A substitutional In impurity at the Zr site (In(Zr)) in Rb₂ZrCl₄Br₂ (C2/m) (substituted fraction x = 1/4) was studied in B1WC (remark: doubtful), where its cell spin magnetic moment equals 1 μ_B.
Ag3In4Sn (P3m1) was studied in DFT (LDA) (remark: doubtful), where its near-Fermi-level density of states (DOS, window half-width ≈ 0.4 eV) equals 0.373 states/eV per atom.
Within DFT-r2SCAN, Al substituting for Ga (site 2 of 6) in Ga3P2As (P3m1) (1 in 24) is found to have a lattice parameter a of 3.893 angstrom, a lattice constant c of 19.26 angstrom, a doped-site bond distance d_avg, averaged over the 4 nearest neighbours of 2.398 angstrom and a change in average atomic volume of 0.059 %.
Within SCAN+rVV10, a substitutional Cl impurity at the S site (Cl(S)) (next to 1 Ag, 2 Y and 1 Zr) in YAgZrS₄ (Imma) (substituted fraction x = 1/16) (remark: doubtful: it includes the strain energy of another functional's geometry) is found to have a substitutional energy of -0.32 eV.
A substitutional Ga impurity at the Au site (Ga(Au)) (7-fold site) in Au₄Sn₂Sb (P2₁/m) (substituted fraction x = 1/16) was studied in DFT-r2SCAN, where its lattice parameter a equals 6.475 angstrom, its b equals 5.695 angstrom, its lattice constant c equals 8.687 angstrom, its doped-site bond distance d_avg, averaged over the 7 nearest neighbours equals 2.873 angstrom and its change in average atomic volume equals -0.003 %.
A substitutional Si impurity at the Sb site (Si(Sb)) in Ba₂Mg₄Sn₃Sb (P4̄m2) (substituted fraction x = 1/4) was studied in DFT-PBEsol (remark: doubtful), where its near-Fermi-level density of states (DOS, window half-width ≈ 0.4 eV) equals 0.254 states/eV per atom.
Within DFT-r2SCAN, P substituting for O in Ba3SiO (Imma) (1 in 6) is found to have a substitutional energy of 4.46 eV.
Within vdW-DF-C09, BaPtZn₃ (Cmc2₁) is found to have a near-Fermi-level density of states (DOS, window half-width ≈ 0.2 eV) of 0.530 states/eV per atom.
Within DFT-r2SCAN, a substitutional Al impurity at the Fe site (Al(Fe)) in MnFe (P6̄m2) (substituted fraction x = 1/18) is found to have a lattice parameter a of 2.451 angstrom, a lattice constant c of 3.928 angstrom, a doped-site bond distance d_avg, averaged over the 12 nearest neighbours of 2.496 angstrom and a change in average atomic volume of 1.059 %.
A substitutional Cd impurity at the Ti site (Cd(Ti)) in rhombohedral BaTiO₃ (substituted fraction x = 1/7) was studied in DFT-PBEsol, where its substitutional energy equals 9.60 eV.
A sheet of TeP2O6F2 (P-3) (1 layer) was studied in SevenNet-l3i5+D3(BJ) (machine-learned potential), where its cleavage energy equals 0.26 J m⁻².
YRuO3 (Pnma) was studied in MACE-MPA-0 (machine-learned potential), where its atomic volume equals 11.7 Å³/atom.
A substitutional Sn impurity at the In site (Sn(In)) in PaRu₂In (I4/mmm) (12.5% Sn doping, -0.8% biaxial strain in the (001) plane) was studied in DFT (LDA) (remark: doubtful: the average over energy may be far from the value at the Fermi level itself, and can even change the other way), where its near-Fermi-level density of states (DOS, window half-width ≈ 0.4 eV) equals 1.065 states/eV per atom.
Hf3UN4 (Pm-3m) was studied in HISS, where its shear sound speed (polycrystalline) equals 3.722 km/s and its θD from the mean sound velocity equals 533.7 K.
Within DFT-HSE06, Sc substituting for Ta in TaNb2W5 (I4/mmm) (1 in 4) is found to have a substitutional energy of 1.81 eV.
The (010) face of LaY₂ScO₆ (Cm) (5.6 Å thick film) was studied in DFT-r2SCAN, where its theoretical E_gap equals 3.08 eV.
Within WC, Zr₆VGa₂ (P6̄2m) is found to have a theoretical E_gap of 0.00 eV.
Within r²SCAN+D3(BJ), Ti substituting for Ta (6-fold site) in ZrTa2 (P63/mmc) (1 in 24) (remark: doubtful: it includes the strain energy of another functional's geometry) is found to have a substitutional energy of 0.28 eV.
Within DFT-PBEsol, a neutral Ca vacancy (V(Ca)) (13-fold site) in Ca₃Cu₄Si₂ (C2/m) (supercell size: 27 atoms, reference: pure elements) is found to have a ΔEf of 2.59 eV.
The (101) face of MoPt (P4/mmm) (4.5 Å thick film) was studied in DFT-HSE06, where its workfunction equals 5.10 eV.
The (010) face of VWMo₂Si₈ (Cmm2) (7.8 Å thick film) was studied in HISS+SOC, where its near-Fermi-level density of states (DOS, window half-width ≈ 0.2 eV) equals 0.308 states/eV per atom.
ordered In₀.₂₅Al₀.₇₅Sb₀.₂₅As₀.₇₅ (Pmm2) was studied in DFT-HSE06, where its lattice parameter a equals 4.170 angstrom, its b equals 4.171 angstrom, its lattice constant c equals 11.82 angstrom, its crystallographic density Dx equals 4.379 g cm⁻³, its average nearest-neighbour interatomic distance equals 2.522 angstrom and its Al–neighbour distance averaged over the 4 closest atoms equals 2.536 angstrom.
The (100) surface of Fe4Pt4Ni (I4/mmm) (4.0 Å film) was studied in DFT-r2SCAN, where its theoretical E_gap equals 0.00 eV.
Within SevenNet-l3i5 (machine-learned potential), a substitutional As impurity at the Sb site (As(Sb)) in double perovskite Ca₂ScSbO₆ (substituted fraction x = 1/4) is found to have a substitutional energy of 1.13 eV.